{"formula": "MgRhIn2", "sg": "Cmcm", "xc": "DFT (LDA)", "remark": "doubtful: it includes the strain energy of another functional's geometry", "formation enthalpy [eV atom⁻¹]": -0.36}
{"formula": "AlGaAsSb (010) surface", "sg": "Pmc2_1, No. 26", "case": "14.4 Å film", "xc": "HSE12s", "valence band maximum below the vacuum level [eV]": 5.01}
{"formula": "gold gallium germanide Au5Ga2Ge2", "sg": "C2/m, No. 12", "case": "Cd(Ga), 1 in 6", "xc": "hybrid DFT (HSE06)", "DOS within ~0.4 eV of EF [states/eV per atom]": 0.295}
{"formula": "Mg2CdZn2Te5", "sg": "I-4m2", "xc": "PET-OMAD-S (machine-learned potential)", "V/N [Å^3/atom]": 31.3}